compound; symmetry; case; functional; remark; surface energy [J/m²]
SrAgZn2In; Imm2; (100) surface, 8.6 Å film; BEEF-vdW; doubtful: it includes the strain energy of another functional's geometry; 0.67
Cu₂MnRb₂Te₄; C2/m, no. 12; (001) surface, slab thickness = 9.6 Å; DFT (r2SCAN); -; 0.18
In₃Sb₂; P3̄m1, no. 164; (101̄0) surface, slab thickness = 8.5 Å; DFT (r2SCAN); -; 0.40
As₄Hf₃Ti; P3m1, no. 156; (112̄0) surface, slab thickness = 3.7 Å; hybrid DFT (HSE06); doubtful: it includes the strain energy of another functional's geometry; 1.07